Computed values

single germanium vacancy near the boundary between SiO₂ and (001) Si₀.₅Ge₀.₅ pseudomorphically strained to silicon, 3.3 Å into the Si0.5Ge0.5 from interface 2, at a site bonded to 2 Ge + 2 Si
functional: r2SCAN
remark: one site in one model; shallow levels aren't counted; a nearby site is lower; a lower state of another sort isn't counted
thermodynamically stable charge state for all Fermi levels in the Si₀.₅Ge₀.₅ gap: -1 e